At the LDA level, Al substituting for Co in Co2NiSi6 (cobalt nickel silicide) (No. 164) (12.5% Al) shows a density of states within about 0.4 eV of the Fermi energy of 0.252 states/eV per atom.

According to HSE06, the (0001) surface plane of β-MoSi2 (No. 180) (6.6 Å film) has an electron work function of 4.27 eV. When MoSi2 (I4/mmm) is measured, the work function is 4.5 eV.

According to LDA, the (001) surface plane of intermetallic NiAl5 (No. 10) (19.7 Å film) (remark: doubtful: the cells may differ in a second way, such as a distortion that only some of them made, so their differences needn't come from the stated change) has a density of states within about 0.2 eV of the Fermi energy of 0.389 states/eV per atom.

At the PBE level, a neutral Fe-on-Co antisite in Fe2Co (R32) (24-atom cell, Fe-rich) (remark: doubtful: it includes the strain energy of another functional's geometry) shows a ΔEf of 0.35 eV.

According to PBE, the (11-20) surface plane of Ga3SbAs2 (No. 156) (4.2 Å film) has an average nearest-neighbor distance of 2.471 angstrom, a slab thickness d between the centres of the outermost atoms of 2.983 angstrom and a min. internuclear distance of 2.431 angstrom.

According to PET-OMat-S (machine-learned potential), Cs2ZnCl4 (P21/m) has an E_f of -1.87 eV/atom. When Cs2ZnCl4 (Pnma) is measured, the formation enthalpy is -1340.5 kJ/mol (298.2 K, solution calorimetry).

According to PBE, the (11-20) surface plane of Ge3C (No. 156) (5.4 Å film) has a surface energy γ of 0.56 J/m².

At the PBE0@PBE level, Hg2P3Cl (No. 15) shows a calculated direct gap Eg,dir of 2.921 eV.